Computed values

Formula; Space group; Case; Method; Remark; Result
VFeSb; P63/mmc; +3% uniaxial strain along [1-100]; HSE06 hybrid DFT; doubtful; total magnetic moment per atom 0.77 μB/atom
HgHfCl₆; No. 148; uniaxially strained by +4.5% along [0001], zero transverse strain; r2SCAN meta-GGA; -; "energy relative to the unstrained structure 7.484 meV/atom; uniaxial stress σ (positive in tension) 2.003 GPa"